DFT results

formula; symmetry; system; method; remark; result
Ge(111), with one H on each top Ge atom; -; "band of the rock of CH3 bonded to N (mixed with the antisymmetric deformation of CH3 bonded to N; the highest in wavenumber of 3 such; 3 modes per cell) at the reacting site after the step Ge-H* + Hf(NMe2)4 → Ge-Hf(NMe2)3* + HNMe2, 1.2 nm² cell"; rev-vdW-DF2; "not checked against measurements; the product may have lower forms"; absolute IR intensity A per cell (E-field perpendicular to the surface) 11 km/mol
decomposition of WOF4* to WF4* + O* over silicon-terminated tetragonal WSi2(112) with preadsorbed hydrogen (7.2 atoms/nm²); -; 1.24 nm² surface supercell; rev-vdW-DF2; "this method missed its lab check on clean surfaces' barriers; DFT didn't follow the whole path"; "intrinsic activation energy of the surface step, from the adsorbed reactant 1.17 eV; energy of the activated complex relative to the reactant in the gas phase 0.68 eV"
3-layer stack of α-In2Se3-type Ga2Se3 (fourfold side up) in AcBbA BaCcB CbAaC stacking; -; stacking written from the bottom layer up, anion sites capitalized; optB86b-vdW; "not checked against measurements; rough, as the gap is nearly or fully closed; sensitive to the choice of valence shells"; "vdW gap d_vdW between layers 1 and 2 from the bottom (atomic plane to atomic plane) 3.196 Å; vdW gap d_vdW between layers 2 and 3 from the bottom (atomic plane to atomic plane) 3.189 Å"
Re; P63/mmc; N trapped at a vacancy; PBEsol on rescaled r²SCAN geometries; not checked against measurements; "base-10 logarithm of the number of vacancies per host atom needed to bind half of the nitrogen atoms at 100 °C -14.4; base-10 logarithm of the number of vacancies per host atom needed to bind half of the nitrogen atoms at 400 °C -8.4; base-10 logarithm of the number of vacancies per host atom needed to bind half of the nitrogen atoms at 800 °C -5.6"